[r2SCAN] BaSr2Ca2 in P4/mbm, tetragonal: DOS(EF) = 0.96 per eV per atom
[r2SCAN] La3CoPt in P21/c: DOS(EF) = 0.75 per eV per atom